Formula & Space group & Theory & Remark & Energy of mixing from AgGaTe2 and AgInTe2 in the P-4m2 structure [meV/atom] \\
\hline
Ag3In2GaTe6 & C2 & PBE0 & doubtful: it includes the strain energy of another functional's geometry & -0.878 \\